Calculated properties

bond scission (CH3)2NNH2* → CH3N(CH2)NH2* + H* on Mo(110) bearing 1.1 coadsorbed toluene per nm², simulation cell of 1.75 nm² in the surface plane by r2SCAN+rVV10//rev-vdW-DF2 (remark: the same calculation in rev-vdW-DF2 missed its lab check on clean surfaces' barriers; the clean surface's cell may differ in width) -> coverage-induced shift of the transition-state energy from its clean-surface value, both relative to the gas phase 0.23 eV
reaction Ru(dmbd)(CO)3* + O* → Ru(CH3C(CH)C(CH2)CH3)(CO)3* + OH* on Ru(10-15) precovered with 5.9 O per nm², 1.69 nm² cell, dmbd: 2,3-dimethylbutadiene by r2SCAN+rVV10//rev-vdW-DF2 (remark: the same calculation in rev-vdW-DF2 missed its lab check on clean surfaces' barriers; the layer rearranges into a higher form than its reference, and a lower one may exist; the search may have missed a lower arrangement of the layer; the clean surface was searched harder than the layer; only an estimate, as no saddle converged; it binds differently on the clean surface; the clean surface's cell may differ in width) -> coverage-induced shift of the transition-state energy from its clean-surface value, both relative to the gas phase 2.68 eV